Task: estimate the transition-state theory on r2SCAN+rVV10 result for the reaction Sn-O-H* + Sn(NMe2)4 → Sn-O-Sn(NMe2)3* + HNMe2 (next cycle's ligand exchange; following O-H* + SnCl4 → O-SnCl3* + HCl and then O-SnCl3* + H2O → O-SnCl2(OH)* + HCl and then O-SnCl2(OH)* + H2O → O-SnCl(OH)2* + HCl and then O-SnCl(OH)2* + H2O → O-Sn(OH)3* + HCl; the grafted Sn is bonded to one O and one OH of the surface) on α-cristobalite SiO2(101) slab with 4.9 single Si–OH groups per square nanometer of surface (simulation box cross-sectional area: 1.63 nm2) (remark: this method missed its lab check on barriers; a barrierless path may exist; the products lie above the transition state; the starting surface has a lower form).
Answer: log10 k for the surface reaction of the adsorbed reactant (k in s⁻¹, 100 °C) 10.7, log10 k for the surface reaction of the adsorbed reactant (k in s⁻¹, 200 °C) 11.3, log10 k for the surface reaction of the adsorbed reactant (k in s⁻¹, 300 °C) 11.6 and log10 k for the surface reaction of the adsorbed reactant (k in s⁻¹, 400 °C) 11.9

Q: What does transition-state theory on rev-vdW-DF2//r2SCAN+rVV10 give for the reaction O-AlEt2* + O3 → O-AlEt(CH2CH2-OOOH)* (oxidant's insertion; following O-H* + AlEt3 → O-AlEt2* + C2H6; the grafted Al is bonded to one O and one OH of the surface) on hydroxylated α-Al2O3(0001), with 15.3 bridging OH per nm² (1.37 nm² cell) (remark: not checked against measurements; a barrierless path may exist; a lower path may exist; its electronic state is in doubt; one determinant describes ozone poorly)?
A: The log10 k (s⁻¹) for barrier crossing from the adsorbed state, 100 °C is 10.0, the log10 k (s⁻¹) for barrier crossing from the adsorbed state, 200 °C is 10.3, the log10 k (s⁻¹) for barrier crossing from the adsorbed state, 300 °C is 10.6 and the log10 k (s⁻¹) for barrier crossing from the adsorbed state, 400 °C is 10.8.

Task: estimate the transition-state theory on HSE06-D3(BJ)//r2SCAN+rVV10 result for the etch step (*N)3Si(NH2) + HF(g) + HF(g) → (*N)3SiF + HF(g) + NH3(g) (HF replacing NH2, with a second HF as the proton's relay) on amorphous Si3N4 with 4.3 NH2 and 4.3 NH per nm² (at the Si that starts bonded to N at 1.72, N at 1.75, N at 1.77 and N at 1.77 Å, whose 1.72 Å bond breaks, 1.16 nm² cell) (remark: r2SCAN+rVV10 missed its lab check on barriers; a higher saddle may lie on the way; a proton is already shared or passed in the adsorbed state; its edge-sharing tetrahedra may be unusually reactive; one patch of a glass that a learned potential made; one site of one small amorphous model; the saddle covers only a later part of the step; the surface is metastable, as it has a lower form).
Answer: log₁₀ of the surface reaction rate constant k (s⁻¹) from the adsorbed state at 25 °C -7.9, log₁₀ of the surface reaction rate constant k (s⁻¹) from the adsorbed state at 250 °C 1.3 and log₁₀ of the surface reaction rate constant k (s⁻¹) from the adsorbed state at 600 °C 6.3

Q: What does transition-state theory on rev-vdW-DF2//r2SCAN+rVV10 give for the reaction AsH2C(CH3)3(g) → AsHC(CH3)3* + H* (dissociative adsorption; AsHC(CH3)3 goes to the Ga atom and H to the P atom) at the two atoms of one dimer (bare Ga and bare P) on clean GaP(001)-2×4 with mixed dimers (2.36 nm² cell) (remark: r2SCAN+rVV10 missed its lab check on barriers)?
A: The log10 k for the surface reaction of the adsorbed reactant (k in s⁻¹, 400 °C) is 7.2, the log10 k for the surface reaction of the adsorbed reactant (k in s⁻¹, 550 °C) is 8.2 and the log10 k for the surface reaction of the adsorbed reactant (k in s⁻¹, 700 °C) is 9.0.

Task: estimate the transition-state theory on r2SCAN+rVV10 result for the reaction C2H5* + H* → C2H6(g) (recombinative desorption) at two top atoms that face each other across a trough (Ga-C2H5 and Sb-H) on otherwise clean (110)-oriented GaSb surface (slab model with a 1.58 nm² lateral cell) (remark: this method missed its lab check on barriers).
Answer: base-10 logarithm of the barrier-crossing rate constant in s⁻¹ at 400 °C 5.5, base-10 logarithm of the barrier-crossing rate constant in s⁻¹ at 550 °C 6.8 and base-10 logarithm of the barrier-crossing rate constant in s⁻¹ at 700 °C 7.7

Task: estimate the transition-state theory on r2SCAN+rVV10 result for the ligand transfer F* + BBr3 → Br* + BFBr2, which hands Br to a top Ga atom (originally bonded to 5 F) on fivefold-coordinated site on GaF3(01-12) (periodic surface cell, 2.01 nm² in area) (remark: this method missed its lab check on barriers; a lower path may exist; the products lie above the transition state; the saddle may be that of another motion).
Answer: log10 k (k in s⁻¹) at 150 °C, starting from the adsorbed state 11.1, log10 k (k in s⁻¹) at 250 °C, starting from the adsorbed state 11.4 and log10 k (k in s⁻¹) at 350 °C, starting from the adsorbed state 11.7

Q: What does transition-state theory on RPBE//r2SCAN+rVV10 give for the reaction OMe* + H* → MeOH (ligand's removal by adsorbed hydrogen; following MeOH → OMe* + H*) on clean Co(0001) (slab model with a 0.84 nm² lateral cell) (remark: not checked against measurements; this method's largest rise lies between other states)?
A: The log₁₀ of the first-order rate constant for crossing the barrier from the start of the path, in s⁻¹, at 100 °C is -3.6, the log₁₀ of the first-order rate constant for crossing the barrier from the start of the path, in s⁻¹, at 200 °C is 0.1, the log₁₀ of the first-order rate constant for crossing the barrier from the start of the path, in s⁻¹, at 300 °C is 2.6 and the log₁₀ of the first-order rate constant for crossing the barrier from the start of the path, in s⁻¹, at 400 °C is 4.3.

Task: estimate the transition-state theory on rev-vdW-DF2//r2SCAN+rVV10 result for the reaction OH* + phenol → OPh* + H2O (surface group's replacement) on hydroxylated (0001) surface of hexagonal La2O3 with 10.0 OH groups per nm² (slab model with a 1.20 nm² lateral cell) (remark: not checked against measurements; a barrierless path may exist; a higher saddle may lie on the way; the product isn't quite the equation's; the products lie above the transition state; the saddle covers only a later part of the step).
Answer: log10 of the rate constant in s⁻¹ from an intermediate at 100 °C 11.3, log10 of the rate constant in s⁻¹ from an intermediate at 200 °C 11.5, log10 of the rate constant in s⁻¹ from an intermediate at 300 °C 11.6 and log10 of the rate constant in s⁻¹ from an intermediate at 400 °C 11.7

Q: What does transition-state theory on r2SCAN+rVV10 give for the reaction AlMe2* → AlMe* + Me* (further dissociation; following AlMe3 → AlMe2* + Me*; the grafted Al is bonded to two O and one Zn of the surface) on bare wurtzite ZnO(10-10) (1.34 nm² cell) (remark: not checked against measurements)?
A: The base-10 logarithm of the barrier-crossing rate constant in s⁻¹ at 100 °C is 6.1, the base-10 logarithm of the barrier-crossing rate constant in s⁻¹ at 200 °C is 7.8, the base-10 logarithm of the barrier-crossing rate constant in s⁻¹ at 300 °C is 8.9 and the base-10 logarithm of the barrier-crossing rate constant in s⁻¹ at 400 °C is 9.7.

Q: What does transition-state theory on RPBE//r2SCAN+rVV10 give for the reaction O-H* + O-SiCl3* → (O)2SiCl2* + HCl (later ligand exchange; following O-H* + SiCl4 → O-SiCl3* + HCl; the grafted Si is bonded to two O and one OH of the surface) on hydroxylated monoclinic HfO2(001) surface bearing 7.6 bridging OH per nm² (simulation box cross-sectional area: 1.06 nm2) (remark: r2SCAN+rVV10 missed its lab check on barriers; the forward barrier counts from a state in which a bond has already changed; the products lie above the transition state)?
A: The log10 of the rate constant of crossing the barrier from an intermediate in s⁻¹, 100 °C is 3.3, the log10 of the rate constant of crossing the barrier from an intermediate in s⁻¹, 200 °C is 5.4, the log10 of the rate constant of crossing the barrier from an intermediate in s⁻¹, 300 °C is 6.7 and the log10 of the rate constant of crossing the barrier from an intermediate in s⁻¹, 400 °C is 7.7.

Task: estimate the transition-state theory on r2SCAN+rVV10 result for the reaction InMe3 → InMe2* + Me* (dissociative adsorption) on rutile TiO2(110), clean surface (slab model with a 1.15 nm² lateral cell) (remark: this method missed its lab check on barriers; sensitive to the slab's thickness).
Answer: log10 k (s⁻¹) for barrier crossing from the adsorbed state, 100 °C 11.3, log10 k (s⁻¹) for barrier crossing from the adsorbed state, 200 °C 11.6, log10 k (s⁻¹) for barrier crossing from the adsorbed state, 300 °C 11.8 and log10 k (s⁻¹) for barrier crossing from the adsorbed state, 400 °C 12.0

Task: estimate the transition-state theory on rev-vdW-DF2//r2SCAN+rVV10 result for the reaction SiH3* → SiH2* + H* (decomposition of an adsorbed fragment; the group's H moves to a surface C atom that is bonded to its site) at two bonded surface atoms (C-SiH3 and bare C) on otherwise H-covered diamond(110) (simulation box cross-sectional area: 1.07 nm2) (remark: r2SCAN+rVV10 missed its lab check on barriers; the reference surface relaxed to a lower form).
Answer: common logarithm of the barrier-crossing rate coefficient in s⁻¹ at 700 °C 8.8, common logarithm of the barrier-crossing rate coefficient in s⁻¹ at 900 °C 9.5 and common logarithm of the barrier-crossing rate coefficient in s⁻¹ at 1100 °C 10.0

Task: estimate the transition-state theory on rev-vdW-DF2//r2SCAN+rVV10 result for the etch step *Ru + *Cl → RuCl(g) (the Ru is an adatom, and takes Cl from the terrace) on RuAl(110) with 1.0 Cl per nm² on its terrace (1.00 nm² cell) (remark: not checked against measurements; its electronic state is in doubt; r2SCAN+rVV10's magnetism here may be an artefact; the products lie above the transition state).
Answer: log10 of the first-order rate constant k (s⁻¹) for crossing the barrier at 25 °C 8.0, log10 of the first-order rate constant k (s⁻¹) for crossing the barrier at 250 °C 10.1 and log10 of the first-order rate constant k (s⁻¹) for crossing the barrier at 600 °C 11.3

Task: estimate the transition-state theory on rev-vdW-DF2//r2SCAN+rVV10 result for the reaction SiH2Cl* → SiHCl* + H* (decomposition of an adsorbed fragment; the group's H moves to a surface Si atom that is three or more bonds from its site, and its Si atom bonds to a surface C atom that is two bonds from its site) at the two atoms of one dimer (Si-SiH2Cl and Si-Cl) on otherwise clean Si(001) 2×1 surface with one C atom in the nearest equivalent outermost-layer site not bonded to the site (slab model with a 2.36 nm² lateral cell) (remark: r2SCAN+rVV10 missed its lab check on barriers; a lower path may exist; the reference surface relaxed to a lower form).
Answer: base-10 logarithm of the barrier-crossing rate constant in s⁻¹ at 400 °C 2.3

Task: estimate the transition-state theory on RPBE//r2SCAN+rVV10 result for the etch step *Ga + *NH + HF(g) + NH3(g) → *Ga-F + *NH-H + NH3(g) (HF splitting its H-F bond over Ga and NH, with NH3 as the proton's relay) on GaN(10-10), with one F on each top Ga and one H on each top N (0.99 nm² cell) (remark: not checked against measurements; a barrierless path may exist; a higher saddle may lie on the way; the products lie above the transition state; the saddle covers only a later part of the step).
Answer: base-10 logarithm of the rate constant k (s⁻¹) for crossing the activation barrier from the initial state of the reaction path at 25 °C -13.6 and base-10 logarithm of the rate constant k (s⁻¹) for crossing the activation barrier from the initial state of the reaction path at 250 °C -2.4

Task: estimate the transition-state theory on HSE06-D3(BJ)//r2SCAN+rVV10 result for the ligand transfer F* + BBr3 → Br* + BFBr2, which hands Br to a top Li atom (originally bonded to 5 F) on LiF (100) (periodic surface cell, 1.18 nm² in area) (remark: r2SCAN+rVV10 missed its lab check on barriers; a lower path may exist; the saddle may be that of another motion).
Answer: log10 k (k in s⁻¹) at 150 °C, starting from the adsorbed state 6.3, log10 k (k in s⁻¹) at 250 °C, starting from the adsorbed state 7.5 and log10 k (k in s⁻¹) at 350 °C, starting from the adsorbed state 8.3

Task: estimate the transition-state theory on r2SCAN+rVV10 result for the reaction Ti(NMe2)4 → Ti(NMe2)3* + NMe2* (dissociative adsorption) on clean Ir(111) (slab model with a 1.02 nm² lateral cell) (remark: this method missed its lab check on barriers; crowded by its periodic images; the saddle may be that of another motion).
Answer: log10 k (s⁻¹) for barrier crossing from the adsorbed state, 100 °C 3.8, log10 k (s⁻¹) for barrier crossing from the adsorbed state, 200 °C 5.9, log10 k (s⁻¹) for barrier crossing from the adsorbed state, 300 °C 7.3 and log10 k (s⁻¹) for barrier crossing from the adsorbed state, 400 °C 8.3

Q: What does transition-state theory on HSE06-D3(BJ)//r2SCAN+rVV10 give for the reaction Ge2H6(g) → Ge2H5* + H* (dissociative adsorption) at neighbouring atoms of two dimers in one row (bare Ge and bare Ge) on adsorbate-free Si(001)-(2×1) (slab model with a 2.36 nm² lateral cell) (remark: r2SCAN+rVV10 missed its lab check on barriers)?
A: The log10 k (s⁻¹) for barrier crossing from the adsorbed state, 400 °C is 7.9 and the log10 k (s⁻¹) for barrier crossing from the adsorbed state, 600 °C is 8.6.

Q: What does transition-state theory on RPBE//r2SCAN+rVV10 give for the reaction AlCl3(g) → AlCl2* + Cl* (dissociative adsorption; AlCl2 goes to the N atom and Cl to the Al atom) at two top atoms that face each other across a trough (bare Al and bare N) on clean AlN(10-10) surface (simulation box cross-sectional area: 1.23 nm2) (remark: r2SCAN+rVV10 missed its lab check on barriers)?
A: The log10 k for the surface reaction of the adsorbed reactant (k in s⁻¹, 1100 °C) is 12.3, the log10 k for the surface reaction of the adsorbed reactant (k in s⁻¹, 1350 °C) is 12.3 and the log10 k for the surface reaction of the adsorbed reactant (k in s⁻¹, 1600 °C) is 12.4.